Formula	Space group	Method	Result	measured
osbornite (TiN)	-	DFT-r2SCAN	crystallographic density Dx 5.39 g/cc; density of states at the Fermi level 0.41 per eV per atom	density 5.432 g/cm³ (B1, calculated from lattice constant)
rubidium lead sulfide (Rb2Pb2S3)	I2_13, No. 199	DFT-PBE	net magnetic moment μ 0.0 μ_B/atom	-
ordered Sr0.5Ca0.5SiN2	P222_1, No. 17	DFT-r2SCAN	theoretical bandgap energy 3.9 eV	-
CuO	C2/c	DFT-r2SCAN	maximum local moment m_max 0.57 μ_B; saturation magnetic polarisation Js 0.00 T; E(lowest non-FM order) − E(FM) -75 meV per magnetic atom	CuO (phase not stated): ordered moment 0.68 μB (for Cu, very low temperature)
potassium nickel bromide (K2NiBr6)	P6_3mc, No. 186	r²SCAN+rVV10	crystallographic density Dx 4.06 g/cc; decomposition energy (negative if stable) 61 meV per atom; cohesive energy per atom 2.81 eV per atom	-
PtSeS	P3m1, No. 156	r²SCAN+rVV10	atomic volume 20 Å3/atom	-
Sc4Ir7Si6	Im-3m	DFT-PBE	crystallographic density Dx 10.74 g/cc; decomposition energy (negative if stable) -58 meV per atom; cohesive energy per atom 6.65 eV per atom; density of states at the Fermi level 0.42 per eV per atom	-
Sr2GeO4	P2_1/m, No. 11	DFT-PBE	formation enthalpy -2.5 eV per atom	-